Calculated properties

We ran DFT (PBEsol) on the (010) face of titanium molybdenum carbide Ti3MoC4 [No. 12] (7.6 Å thick film) and found that its surface energy is 3.59 J m⁻².